Computed values

formula; symmetry; system; method; density of states within about 0.2 eV of the Fermi level [states/eV per atom]; spin polarisation near the Fermi level [%]; largest spin moment on one atom [μB]; energy relative to the unstrained cell [meV/atom]; uniaxial stress, positive in tension [GPa]
hexagonal Mn3Fe3GaBi; No. 187; -3% [0001] uniaxial strain, lateral dimensions fixed; PBE; 0.761; 24.37; 1.945; 10.22; -8.960